Calculated properties

r2SCAN meta-GGA predicts that Al4IrPt3Sr2 (P-4m2) has a plasma energy of 4.0 eV, a root mean square Fermi speed of 0.54 ×10⁶ m/s, a coupling weighted logarithmic mean phonon energy of 13 meV, a coupling weighted root mean square phonon energy of 20 meV, a lambda times mean square phonon energy of 140 meV² and a phonon energy below which half of lambda lies of 11 meV.

r2SCAN meta-GGA predicts that Al5CuLaPd (Imm2) has a plasma energy (a) of 5.0 eV, a plasma energy (b) of 4.0 eV and a plasma energy (c) of 4.3 eV.

PBEsol + SOC predicts that Sb2Sc3Te (Immm) has a plasma energy (a) of 3.7 eV, a plasma energy (b) of 3.9 eV and a plasma energy (c) of 3.7 eV.

PBEsol + SOC gives SnSrZn (P63/mmc) a plasma energy (a) of 1.9 eV and a plasma energy (c) of 0.92 eV.

r2SCAN meta-GGA gives NaCl-type BiTm a plasma energy of 2.2 eV, a root mean square Fermi speed of 0.71 ×10⁶ m/s, a states of both spins at Fermi level of 0.11 per eV per atom, an electron phonon coupling lambda of 0.10, a transport electron phonon coupling of 0.11 and a phonon energy below which half of the transport coupling lies of 14 meV.

r2SCAN meta-GGA predicts that B33 HfPt has a plasma energy of 4.1 eV, a root mean square Fermi speed of 0.55 ×10⁶ m/s, a states of both spins at Fermi level of 0.39 per eV per atom, an electron phonon coupling lambda of 0.28, a transport electron phonon coupling of 0.28 and a phonon energy below which half of the transport coupling lies of 11 meV.

r2SCAN meta-GGA predicts that CaNbO3 (Pnma) has a plasma energy of 4.1 eV, a root mean square Fermi speed of 0.49 ×10⁶ m/s, a states of both spins at Fermi level of 0.32 per eV per atom, an electron phonon coupling lambda of 0.35, a transport electron phonon coupling of 0.40 and a phonon energy below which half of the transport coupling lies of 37 meV.

PBEsol + SOC gives CaLaPt2 (Amm2) a plasma energy of 4.0 eV, a root mean square Fermi speed of 0.52 ×10⁶ m/s, a states of both spins at Fermi level of 0.52 per eV per atom, an electron phonon coupling lambda of 0.28, a transport electron phonon coupling of 0.28 and a phonon energy below which half of the transport coupling lies of 9.7 meV.

PBEsol + SOC predicts that AlHfIr2 (I4/mmm) has a plasma energy of 5.1 eV, a root mean square Fermi speed of 0.85 ×10⁶ m/s, a states of both spins at Fermi level of 0.21 per eV per atom, an electron phonon coupling lambda of 0.24, a transport electron phonon coupling of 0.29 and a phonon energy below which half of the transport coupling lies of 10 meV.

r2SCAN meta-GGA predicts that GaGe3Zr2 (Amm2) has a plasma energy of 3.9 eV, a root mean square Fermi speed of 0.64 ×10⁶ m/s, a states of both spins at Fermi level of 0.26 per eV per atom, an electron phonon coupling lambda of 0.27, a transport electron phonon coupling of 0.28 and a phonon energy below which half of the transport coupling lies of 20 meV.

r2SCAN meta-GGA predicts that AlB2-type B2V (P6/mmm) has a plasma energy of 6.2 eV, a root mean square Fermi speed of 0.53 ×10⁶ m/s, a states of both spins at Fermi level of 0.41 per eV per atom, an electron phonon coupling lambda of 0.32, a transport electron phonon coupling of 0.40 and a phonon energy below which half of the transport coupling lies of 36 meV.

DFT (PBEsol) gives Nb2Se4V (C2/m) a plasma energy (carriers by spin, each) of 1.1 eV, a states at Fermi level (carriers by spin, each) of 0.32 per eV per atom, an electron phonon coupling lambda (carriers by spin, each) of 0.55 and a transport electron phonon coupling (carriers by spin, each) of 0.59.

r2SCAN meta-GGA gives Nb4RuTa4 (I4/mmm) a plasma energy of 5.6 eV, a root mean square Fermi speed of 0.46 ×10⁶ m/s, a coupling weighted logarithmic mean phonon energy of 14 meV, a coupling weighted root mean square phonon energy of 18 meV, a lambda times mean square phonon energy of 250 meV² and a phonon energy below which half of lambda lies of 17 meV.

PBEsol + SOC predicts that Te4Ti (P4/mcc) has a plasma energy (a) of 1.9 eV and a plasma energy (c) of 1.8 eV.

r2SCAN meta-GGA gives TaW7 (P4/mmm) a plasma energy of 6.3 eV, a root mean square Fermi speed of 0.89 ×10⁶ m/s, a states of both spins at Fermi level of 0.31 per eV per atom, an electron phonon coupling lambda of 0.18, a transport electron phonon coupling of 0.19 and a phonon energy below which half of the transport coupling lies of 21 meV.

r2SCAN meta-GGA gives AgRuSc2 (P4/mmm) a plasma energy of 5.1 eV, a root mean square Fermi speed of 0.60 ×10⁶ m/s, a states of both spins at Fermi level of 0.49 per eV per atom, an electron phonon coupling lambda of 0.25, a transport electron phonon coupling of 0.26 and a phonon energy below which half of the transport coupling lies of 11 meV.

DFT (PBEsol) gives MnZn2 (I41/amd) a plasma energy (carriers by spin, each) of 2.6 eV, a states at Fermi level (carriers by spin, each) of 0.22 per eV per atom, an electron phonon coupling lambda (carriers by spin, each) of 0.24 and a transport electron phonon coupling (carriers by spin, each) of 0.25.

PBEsol + SOC gives Ta3C2 (R-3m) a plasma energy (a) of 4.3 eV and a plasma energy (c) of 6.2 eV.

r2SCAN meta-GGA predicts that Ge2Ni9S2 (I-4m2) has a plasma energy (a) of 3.2 eV and a plasma energy (c) of 1.5 eV.

r2SCAN meta-GGA predicts that AuMg2Sr (Cmcm) has a plasma energy (a) of 4.9 eV, a plasma energy (b) of 3.7 eV and a plasma energy (c) of 4.2 eV.

PBEsol + SOC predicts that Hf6NiSb2 (P-62m) has a plasma energy (a) of 1.3 eV and a plasma energy (c) of 5.2 eV.

PBEsol + SOC gives Ge2Ir2Sr (I4/mmm) a plasma energy of 3.8 eV, a root mean square Fermi speed of 0.63 ×10⁶ m/s, a states of both spins at Fermi level of 0.26 per eV per atom, an electron phonon coupling lambda of 0.23, a transport electron phonon coupling of 0.24 and a phonon energy below which half of the transport coupling lies of 12 meV.

r2SCAN meta-GGA gives GeIr2LaSi (I4mm) a plasma energy (a) of 3.2 eV and a plasma energy (c) of 5.4 eV.

r2SCAN meta-GGA gives Li5Tl2 (R-3m) a plasma energy (a) of 5.9 eV and a plasma energy (c) of 5.6 eV.

r2SCAN meta-GGA gives CsCl-type MgRh a plasma energy of 7.2 eV, a root mean square Fermi speed of 0.81 ×10⁶ m/s, a coupling weighted logarithmic mean phonon energy of 15 meV, a coupling weighted root mean square phonon energy of 18 meV, a lambda times mean square phonon energy of 63 meV² and a phonon energy below which half of lambda lies of 14 meV.

PBEsol + SOC predicts that Pt2Sn3 (P63/mmc) has a plasma energy (a) of 5.8 eV and a plasma energy (c) of 3.2 eV.

PBEsol + SOC predicts that Ca2PdPt2 (Immm) has a plasma energy of 3.3 eV, a root mean square Fermi speed of 0.50 ×10⁶ m/s, a coupling weighted logarithmic mean phonon energy of 12 meV, a coupling weighted root mean square phonon energy of 15 meV, a lambda times mean square phonon energy of 42 meV² and a phonon energy below which half of lambda lies of 11 meV.

r2SCAN meta-GGA gives CaNiRuB2 (I-4m2) a plasma energy of 2.0 eV, a root mean square Fermi speed of 0.39 ×10⁶ m/s, a coupling weighted logarithmic mean phonon energy of 24 meV, a coupling weighted root mean square phonon energy of 36 meV, a lambda times mean square phonon energy of 230 meV² and a phonon energy below which half of lambda lies of 23 meV.

r2SCAN meta-GGA predicts that CuInSm (P-62m) has a plasma energy (a) of 2.5 eV and a plasma energy (c) of 4.8 eV.

r2SCAN meta-GGA predicts that ScSi2 (I41/amd) has a plasma energy (a) of 5.6 eV and a plasma energy (c) of 2.7 eV.

r2SCAN meta-GGA gives HfTa2C3 (Immm) a plasma energy of 6.8 eV, a root mean square Fermi speed of 0.89 ×10⁶ m/s, a coupling weighted logarithmic mean phonon energy of 24 meV, a coupling weighted root mean square phonon energy of 42 meV, a lambda times mean square phonon energy of 1200 meV² and a phonon energy below which half of lambda lies of 18 meV.

r2SCAN meta-GGA predicts that AsP2SY4 (P2/m) has a plasma energy of 4.0 eV, a root mean square Fermi speed of 0.82 ×10⁶ m/s, a coupling weighted logarithmic mean phonon energy of 22 meV, a coupling weighted root mean square phonon energy of 26 meV, a lambda times mean square phonon energy of 120 meV² and a phonon energy below which half of lambda lies of 23 meV.